Simulation summary

1. bilayer of WSSe (Se-W-S from the bottom) on WSSe (S-W-Se from the bottom) midway between AbA BcB and AbA CaC stacking, stacking read from the bottom up, capitals denote anions, electrostatically doped in a symmetric double-gate geometry, carrier temperature 300 K, ions clamped: rev-vdW-DF2 (remark: not checked against measurements) electronic free energy relative to AbA BcB stacking at a hole density of 3×10¹³ cm⁻² 14.81 meV per unit cell, electronic free energy relative to AbA BcB stacking at a hole density of 1×10¹³ cm⁻² 14.61 meV per unit cell, electronic free energy relative to AbA BcB stacking at a hole density of 0.3×10¹³ cm⁻² 14.48 meV per unit cell, electronic free energy relative to AbA BcB stacking with no carriers 14.41 meV per unit cell, electronic free energy minus that of the AbA BcB-stacked structure, both doped with 0.3×10¹³ electrons per square centimeter 14.40 meV per unit cell, electronic free energy minus that of the AbA BcB-stacked structure, both doped with 1×10¹³ electrons per square centimeter 14.36 meV per unit cell
2. parallel bilayer of WS2 on MoS2 midway between AbA BcB and AbA CaC stacking, stacking written from the bottom layer up, anion sites capitalized, lattice mismatch fully accommodated by strain, field-effect doping with two symmetric gates, 300 K electronic temperature, no relaxation upon doping: DFT-LDA (remark: not checked against measurements) electronic free energy relative to AbA BcB stacking at a hole density of 3×10¹³ cm⁻² 19.68 meV per unit cell, electronic free energy relative to AbA BcB stacking at a hole density of 1×10¹³ cm⁻² 18.49 meV per unit cell, electronic free energy relative to AbA BcB stacking at a hole density of 0.3×10¹³ cm⁻² 17.99 meV per unit cell, electronic free energy relative to AbA BcB stacking with no carriers 17.76 meV per unit cell, electronic free energy minus that of the AbA BcB-stacked structure, both doped with 0.3×10¹³ electrons per square centimeter 17.83 meV per unit cell, electronic free energy minus that of the AbA BcB-stacked structure, both doped with 1×10¹³ electrons per square centimeter 17.96 meV per unit cell